Sr2YRh4Sb3 (P-4m2), neutral interstitial Sb (Sb_i), 30-atom simulation cell
functional: HSE06
electronic density of states near the Fermi level (within about 0.4 eV): 0.444 states/eV per atom

Ba2HfMoO6 (Fm-3m), Cs replacing Ba (Cs_Ba), 1/8 substitution
functional: mBEEF
remark: doubtful: it includes the strain energy of another functional's geometry
substitutional energy: 3.29 eV

MnFe6Al5 (Cmmm), (010) surface plane, slab thickness = 18.0 Å
functional: PBEsol
specific surface energy: 2.34 J/m2

Pd7GaAs2 (I4/mmm), neutral interstitial Pd (Pd_i), 30-atom supercell, referenced to the pure elements
functional: MS1
remark: doubtful: it includes the strain energy of another functional's geometry
formation energy E_f: 0.38 eV

La3FeAu (C2/m)
functional: PBEsol
theoretical Eg: 0.00 eV

NaAg2PS4 (I-42m), As replacing P (As_P), 1/4 substitution
functional: r2SCAN
lattice parameter a: 6.156 Å
unit cell dimension c: 9.591 Å
average distance from the dopant site to its 4 nearest neighbors: 2.184 Å
per-atom volume change ΔV/V0: 1.187 %

La3BiS2 (P-3m1)
functional: HSE06
theoretical Eg: 0.00 eV

MgTa2N4 (Cmcm), neutral missing Ta atom (V_Ta), 42-atom simulation cell
functional: PBEsol0
maximum local spin moment: 0.449 μ_B

Ru3Ir2NiAl2, (110) film, slab thickness of about 8 Å, indexed in the ordered cell, Al atoms nearest the surface replaced with Ga
functional: r2SCAN
theoretical Eg: 0.00 eV

ordered inverse spinel zinc orthotitanate, Sc replacing Ti (Sc_Ti), 1/4 substitution
functional: PBEsol
theoretical largest energy gap near the Fermi level: 2.386 eV
theoretical electronic gap between occupied and empty levels: 0.000 eV
observed: undoped Zn2TiO4 (cubic inverse spinel, Fd-3m): optical gap = 3.56 eV (direct Tauc plot, phase assigned within multiphase powder, diffuse reflectance Tauc plot)

SrNi2Si2N (I4/mmm), Ca replacing Sr (Ca_Sr), 1/5 substitution
functional: r²SCAN+SOC
remark: doubtful: it includes the strain energy of another functional's geometry
substitutional energy: -0.07 eV

Mo4AlSi3Ge4 (Imm2)
functional: PET-MAD-S 1.6 (machine-learned potential)
transverse wave speed cT in a polycrystalline solid: 4.454 km s⁻¹
Debye temperature from elastic wave velocities: 601.0 K